First-principles data

gas-phase metathesis of RhCl(CO)₂ with SiH₃N(CH₃)₂ to form Rh(N(CH₃)₂)(CO)₂ and SiH₃Cl by collision-limit rate theory on CCSD(T)//ωB97X-D3(BJ) (remark: not checked against measurements; no saddle was found, and the real rate may be far lower; the pair may be trapped as a complex) => log10 of the upper-bound bimolecular rate constant in cm³/(molecule·s) at 100 °C (high-pressure limit) -12.3, log10 of the upper-bound bimolecular rate constant in cm³/(molecule·s) at 200 °C (high-pressure limit) -11.9, log10 of the upper-bound bimolecular rate constant in cm³/(molecule·s) at 300 °C (high-pressure limit) -11.7, log10 of the upper-bound bimolecular rate constant in cm³/(molecule·s) at 400 °C (high-pressure limit) -11.5
ligand-exchange pathway from AlCl₃ + AlH(CH₃)₂ to AlHCl₂ + Al(CH₃)₂Cl in the gas phase by collision theory for hard spheres 5 Å across (remark: not checked against measurements; no saddle was found, and the real rate may be far lower; the pair may be trapped as a complex) => log10 of the upper-bound bimolecular rate constant in cm³/(molecule·s) at 100 °C (high-pressure limit) -9.5, log10 of the upper-bound bimolecular rate constant in cm³/(molecule·s) at 200 °C (high-pressure limit) -9.4, log10 of the upper-bound bimolecular rate constant in cm³/(molecule·s) at 300 °C (high-pressure limit) -9.4, log10 of the upper-bound bimolecular rate constant in cm³/(molecule·s) at 400 °C (high-pressure limit) -9.3
ligand-exchange pathway from MoOF₄ + Al(CH₃)₂Cl to MoOClF₃ + Al(CH₃)₂F in the gas phase by collision-limit rate theory on r2SCAN-D4//ωB97X-D3(BJ) (remark: not checked against measurements; no saddle was found, and the real rate may be far lower) => log10 of the upper-bound bimolecular rate constant in cm³/(molecule·s) at 100 °C (high-pressure limit) -9.6, log10 of the upper-bound bimolecular rate constant in cm³/(molecule·s) at 200 °C (high-pressure limit) -9.5, log10 of the upper-bound bimolecular rate constant in cm³/(molecule·s) at 300 °C (high-pressure limit) -9.5, log10 of the upper-bound bimolecular rate constant in cm³/(molecule·s) at 400 °C (high-pressure limit) -9.5
ligand-exchange pathway from ZrCl₄ + AlH₃ to ZrHCl₃ + AlH₂Cl in the gas phase by collision-limit rate theory on PBE0-D3(BJ)//ωB97X-D3(BJ) (remark: not checked against measurements; no saddle was found, and the real rate may be far lower) => log10 of the upper-bound bimolecular rate constant in cm³/(molecule·s) at 100 °C (high-pressure limit) -13.4, log10 of the upper-bound bimolecular rate constant in cm³/(molecule·s) at 200 °C (high-pressure limit) -12.1, log10 of the upper-bound bimolecular rate constant in cm³/(molecule·s) at 300 °C (high-pressure limit) -11.3, log10 of the upper-bound bimolecular rate constant in cm³/(molecule·s) at 400 °C (high-pressure limit) -10.8
ligand-exchange pathway from Ga(CH₃)₃ + Al(CH₃)₂Cl to Ga(CH₃)₂Cl + Al(CH₃)₃ in the gas phase by collision-limit rate theory on r2SCAN-D4//ωB97X-D3(BJ) (remark: not checked against measurements; no saddle was found, and the real rate may be far lower) => log10 of the upper-bound bimolecular rate constant in cm³/(molecule·s) at 100 °C (high-pressure limit) -12.6, log10 of the upper-bound bimolecular rate constant in cm³/(molecule·s) at 200 °C (high-pressure limit) -11.9, log10 of the upper-bound bimolecular rate constant in cm³/(molecule·s) at 300 °C (high-pressure limit) -11.5, log10 of the upper-bound bimolecular rate constant in cm³/(molecule·s) at 400 °C (high-pressure limit) -11.1
NbBr₅ + SiF₂ → Nb(SiBrF₂)Br₄ (insertion, gas phase) by collision theory for hard spheres 5 Å across (remark: not checked against measurements; no saddle was found, and the real rate may be far lower; may be far slower at low pressure) => log10 of the upper-bound bimolecular rate constant in cm³/(molecule·s) at 100 °C (high-pressure limit) -9.5, log10 of the upper-bound bimolecular rate constant in cm³/(molecule·s) at 200 °C (high-pressure limit) -9.5, log10 of the upper-bound bimolecular rate constant in cm³/(molecule·s) at 300 °C (high-pressure limit) -9.4, log10 of the upper-bound bimolecular rate constant in cm³/(molecule·s) at 400 °C (high-pressure limit) -9.4
gas-phase HI activation by Co(CO)₂(NO) through oxidative addition to yield CoHI(CO)₂(NO) by collision-limit rate theory on ωB97M-V//ωB97X-D3(BJ) (remark: this method missed its lab check on rates; no saddle was found, and the real rate may be far lower; spin-contaminated; one step's saddle wasn't found in DFT; may be far slower at low pressure; the path may end in a higher isomer of the product) => log10 of the upper-bound bimolecular rate constant in cm³/(molecule·s) at 100 °C (high-pressure limit) -9.6, log10 of the upper-bound bimolecular rate constant in cm³/(molecule·s) at 200 °C (high-pressure limit) -9.5, log10 of the upper-bound bimolecular rate constant in cm³/(molecule·s) at 300 °C (high-pressure limit) -9.6, log10 of the upper-bound bimolecular rate constant in cm³/(molecule·s) at 400 °C (high-pressure limit) -9.8
the gas-phase insertion IrCl(CO)3 + SiH2 → Ir(SiH2Cl)(CO)3 by collision theory for hard spheres 5 Å across (remark: not checked against measurements; no saddle was found, and the real rate may be far lower; may be far slower at low pressure) => log10 of the upper-bound bimolecular rate constant in cm³/(molecule·s) at 100 °C (high-pressure limit) -9.4, log10 of the upper-bound bimolecular rate constant in cm³/(molecule·s) at 200 °C (high-pressure limit) -9.3, log10 of the upper-bound bimolecular rate constant in cm³/(molecule·s) at 300 °C (high-pressure limit) -9.3, log10 of the upper-bound bimolecular rate constant in cm³/(molecule·s) at 400 °C (high-pressure limit) -9.2
Al(CH₃)₂Cl + SiCl₂ → Al(SiCl₃)(CH₃)₂ (insertion, gas phase) by collision-limit rate theory on PBE0-D3(BJ)//ωB97X-D3(BJ) (remark: the same calculation in ωB97M-V missed its lab check on rates; no saddle was found, and the real rate may be far lower; may be far slower at low pressure) => log10 of the upper-bound bimolecular rate constant in cm³/(molecule·s) at 100 °C (high-pressure limit) -9.5, log10 of the upper-bound bimolecular rate constant in cm³/(molecule·s) at 200 °C (high-pressure limit) -9.4, log10 of the upper-bound bimolecular rate constant in cm³/(molecule·s) at 300 °C (high-pressure limit) -9.4, log10 of the upper-bound bimolecular rate constant in cm³/(molecule·s) at 400 °C (high-pressure limit) -9.4
ligand-exchange pathway from Al(CH₃)₂Cl + AlI₃ to Al(CH₃)₂I + AlClI₂ in the gas phase by collision-limit rate theory on CCSD(T)//ωB97X-D3(BJ) (remark: not checked against measurements; no saddle was found, and the real rate may be far lower) => log10 of the upper-bound bimolecular rate constant in cm³/(molecule·s) at 100 °C (high-pressure limit) -9.8, log10 of the upper-bound bimolecular rate constant in cm³/(molecule·s) at 200 °C (high-pressure limit) -9.7, log10 of the upper-bound bimolecular rate constant in cm³/(molecule·s) at 300 °C (high-pressure limit) -9.7, log10 of the upper-bound bimolecular rate constant in cm³/(molecule·s) at 400 °C (high-pressure limit) -9.6
the gas-phase reaction Ru(C2H5)Cp(CO)2 + Si(O)(OSiH3)3 → Ru(CH3CH)Cp(CO)2 + Si(OH)(OSiH3)3, second reactant: a molecular model of a non-bridging oxygen, which is an Si-O radical; surface modeled: silica by collision theory for hard spheres 5 Å across (remark: not checked against measurements; no saddle was found, and the real rate may be far lower; one step's saddle wasn't found in DFT) => log10 of the upper-bound bimolecular rate constant in cm³/(molecule·s) at 100 °C (high-pressure limit) -9.7, log10 of the upper-bound bimolecular rate constant in cm³/(molecule·s) at 200 °C (high-pressure limit) -9.6, log10 of the upper-bound bimolecular rate constant in cm³/(molecule·s) at 300 °C (high-pressure limit) -9.6, log10 of the upper-bound bimolecular rate constant in cm³/(molecule·s) at 400 °C (high-pressure limit) -9.5
ligand-exchange pathway from Nb(CH₃)₃Cl₂ + AlH₃ to NbH(CH₃)₃Cl + AlH₂Cl in the gas phase by collision-limit rate theory on PBE0-D3(BJ)//ωB97X-D3(BJ) (remark: not checked against measurements; no saddle was found, and the real rate may be far lower) => log10 of the upper-bound bimolecular rate constant in cm³/(molecule·s) at 100 °C (high-pressure limit) -9.4, log10 of the upper-bound bimolecular rate constant in cm³/(molecule·s) at 200 °C (high-pressure limit) -9.4, log10 of the upper-bound bimolecular rate constant in cm³/(molecule·s) at 300 °C (high-pressure limit) -9.3, log10 of the upper-bound bimolecular rate constant in cm³/(molecule·s) at 400 °C (high-pressure limit) -9.3
gas-phase reaction SnCl₂ + N₂H₄ → Sn(NH₂NH)Cl + HCl by collision-limit rate theory on CCSD(T)//ωB97X-D3(BJ) (remark: the same calculation in ωB97M-V missed its lab check on rates; no saddle was found, and the real rate may be far lower) => log10 of the upper-bound bimolecular rate constant in cm³/(molecule·s) at 100 °C (high-pressure limit) -19.6, log10 of the upper-bound bimolecular rate constant in cm³/(molecule·s) at 200 °C (high-pressure limit) -17.5, log10 of the upper-bound bimolecular rate constant in cm³/(molecule·s) at 300 °C (high-pressure limit) -16.2, log10 of the upper-bound bimolecular rate constant in cm³/(molecule·s) at 400 °C (high-pressure limit) -15.2
ligand-exchange pathway from TaBr₅ + AlCl₃ to TaBr₄Cl + AlBrCl₂ in the gas phase by collision-limit rate theory on r2SCAN-D4//ωB97X-D3(BJ) (remark: not checked against measurements; no saddle was found, and the real rate may be far lower) => log10 of the upper-bound bimolecular rate constant in cm³/(molecule·s) at 100 °C (high-pressure limit) -9.7, log10 of the upper-bound bimolecular rate constant in cm³/(molecule·s) at 200 °C (high-pressure limit) -9.7, log10 of the upper-bound bimolecular rate constant in cm³/(molecule·s) at 300 °C (high-pressure limit) -9.6, log10 of the upper-bound bimolecular rate constant in cm³/(molecule·s) at 400 °C (high-pressure limit) -9.6
gas-phase abstraction Al(N(CH3)2)3 + OH → Al(CH3NCH2)(N(CH3)2)2 + H2O by collision theory for hard spheres 5 Å across (remark: not checked against measurements; no saddle was found, and the real rate may be far lower; the pair may be trapped as a complex) => log10 of the upper-bound bimolecular rate constant in cm³/(molecule·s) at 100 °C (high-pressure limit) -9.2, log10 of the upper-bound bimolecular rate constant in cm³/(molecule·s) at 200 °C (high-pressure limit) -9.2, log10 of the upper-bound bimolecular rate constant in cm³/(molecule·s) at 300 °C (high-pressure limit) -9.2, log10 of the upper-bound bimolecular rate constant in cm³/(molecule·s) at 400 °C (high-pressure limit) -9.1
ligand-exchange pathway from Ti(CH₃)Cl₃ + Al(CH₃)₃ to Ti(CH₃)₂Cl₂ + Al(CH₃)₂Cl in the gas phase by collision-limit rate theory on PW6B95-D3(BJ)//ωB97X-D3(BJ) (remark: not checked against measurements; no saddle was found, and the real rate may be far lower; a second search found a slower path, over a saddle) => log10 of the upper-bound bimolecular rate constant in cm³/(molecule·s) at 100 °C (high-pressure limit) -9.7, log10 of the upper-bound bimolecular rate constant in cm³/(molecule·s) at 200 °C (high-pressure limit) -9.6, log10 of the upper-bound bimolecular rate constant in cm³/(molecule·s) at 300 °C (high-pressure limit) -9.5, log10 of the upper-bound bimolecular rate constant in cm³/(molecule·s) at 400 °C (high-pressure limit) -9.5